Simulation summary

According to GGA-PBEsol, HfTiAg10 (I4/mmm) has a volume of 17 Å³ per atom.